charge-compensated Y-doped tetragonal Hf0.5Zr0.5O2 (P42/nmc) with Y on 6.25% of cation sites and vacancies on 1.56% of O sites, clamped to the polar phase's (001) plane at +3% biaxial strain, in its own lowest orientation, one quasi-random Hf15Zr15Y2O63 cell
functional: r2SCAN+rVV10
remark: the tetragonal cell is distorted, and is tetragonal only on average
effective coordination number of Y: 7.3
mean bond distance of Y to its bonded neighbours: 2.341 Å
effective coordination number of Hf: 6.1
mean bond distance of Hf to its bonded neighbours: 2.119 Å
effective coordination number of Zr: 6.0
mean bond distance of Zr to its bonded neighbours: 2.123 Å

In-Ga-O in the amorphous phase (In:Ga at. ratio 1:1), O atom (bonded to 1 In and 2 Ga; 2.73 Å from the defect) at an O vacancy (charge +2; the missing O was bonded to 3 In and 1 Ga; nearest metals Ga at 2.0 Å, In at 2.3 Å, In at 2.5 Å, In at 2.7 Å and In at 3.3 Å)
functional: r2SCAN
remark: such values missed their lab check; a learned potential made the glass
C_Q (e²qQ/h) of ¹⁷O: 4.06 MHz
quadrupolar asymmetry parameter η_Q: 0.56

Ta2O5 (amorphous), reaction Ta-O + H2O → Ta-OH + H-O of one molecule with one Ta-O bond, at one 2.07 Å bond picked as typical, with the attacked Ta bonded to 6 O, and the leaving O to 3 Ta at angles of 106° and 106° to the bond, at the transition state
functional: r2SCAN+rVV10
remark: a learned potential made the glass; other bonds change too; the attacked bond doesn't fully break
q_Bader(attacked Ta): 2.94 e
Bader charge of the leaving oxygen: -1.29 e
atoms-in-molecules (AIM) net charge of the molecule's oxygen: -1.30 e
q_Bader(transferred H): 0.64 e

amorphous WO3 with 4.1 OH per nm² (a model of tungsten's native oxide), reaction O-H* + Hf(NEtMe)4 → O-Hf(NEtMe)3* + HNEtMe (Hf(NEtMe)4 = tetrakis(ethylmethylamido)hafnium), 1.46 nm² cell
functional: r2SCAN+rVV10
remark: not checked against measurements; one patch of a glass that a learned potential made
reaction energy to the adsorbed products, relative to the separated reactants: -2.57 eV
energy of the separated products relative to the separated reactants: -1.58 eV
ΔE, separated reactants → separated products, annealed surface: -2.12 eV
product desorption energy: 0.99 eV